Crystal & Space group & Case & lab value & Method & Result \\
\hline
VCrB$_{3}$ & Cmcm & - & - & DFT-r2SCAN & volume per atom 8.2 Å³ per atom \\
MgZnO$_{2}$ & Pna2$_{1}$ & - & - & DFT-r2SCAN & hole polaron level above the VBM 0.76 eV; E$_{ST}$(h⁺) 0.22 eV \\
V$_{5}$B$_{6}$ & I4$_{1}$/amd & - & - & DFT-r2SCAN & shear modulus 254 GPa; tensile modulus 591 GPa \\
calcium metastannate & R$\bar{3}$ & - & - & DFT-HSE06 & E$_{form}$ -2.30 eV/atom \\
In$_{5}$Ga$_{2}$N$_{7}$ & P2$_{1}$ & - & - & DFT-r2SCAN & donor level depth E$_{C}$ − E$_{D}$ (hydrogenic model) 6.0 meV; donor Bohr radius 95.1 Å; ε$_{static}$ (point-charge screening) 12.7 \\
Ni$_{12}$Zn$_{3}$GaN$_{3}$ & R$\bar{3}$m & (02$\bar{2}$1) facet & - & the study of adsorption in BEEF-vdW (on RPBE's structures) & BEEF-vdW error estimate for E$_{ads}$(N) 0.28 eV; BEEF-vdW error estimate for E$_{ads}$(O) 0.22 eV; BEEF-vdW ensemble standard deviation of E$_{ads}$(N) − E$_{ads}$(O) 0.29 eV \\
LiHfW$_{3}$S$_{8}$ & P6$_{3}$/mmc & - & - & DFT-r2SCAN & density 6.80 g/cc; decomposition energy ΔE$_{d}$ (compound minus competing phases) 91 meV atom⁻¹; atomization energy per atom 5.36 eV/atom; DOS at E$_{F}$ 0.35 per eV per atom \\
TlScO$_{2}$ & R$\bar{3}$m & - & - & r2SCAN+rVV10 & density 8.11 g/cc; decomposition energy ΔE$_{d}$ (compound minus competing phases) 91 meV atom⁻¹; atomization energy per atom 5.68 eV/atom \\
Sr$_{3}$MgCdSb$_{2}$Te$_{2}$ & P3m1 & (01$\bar{1}$2) facet & - & r2SCAN+rVV10 & E$_{surf}$ 0.58 J/m2 \\
LaHf2N4 & Pnma & - & - & DFT-r2SCAN & density 9.76 g/cc; decomposition energy ΔE$_{d}$ (compound minus competing phases) 184 meV atom⁻¹; atomization energy per atom 6.70 eV/atom; DOS at E$_{F}$ 0.45 per eV per atom \\
Au$_{7}$Hg & R$\bar{3}$m & (01$\bar{1}$8) facet & - & DFT-r2SCAN & E$_{surf}$ 0.64 J/m2 \\
LiFeO2 & Pna21 & - & LiFeO2 (cubic, Fm-3m): density = 4.368 g/cm³ (single crystal) & DFT-HSE06 & theoretical lowest direct bandgap 4.75 eV; density 3.56 g/cc \\
Cd$_{12}$As$_{7}$Te$_{2}$ & C2/m & (112) facet & - & DFT-r2SCAN & E$_{surf}$ 0.34 J/m2 \\
InRe$_{3}$N$_{6}$ & R32 & elements: metals & - & DFT-r2SCAN & formation energy of the most stable exchange antisite pair 9.41 eV \\
Rb2CdO2 & Pbcn & - & - & r2SCAN+rVV10 & theoretical E$_{g}$ 1.83 eV \\
TiNb$_{7}$N$_{12}$ & Pmm2 & - & - & DFT-r2SCAN & magnetic moment 0.00 μB/atom \\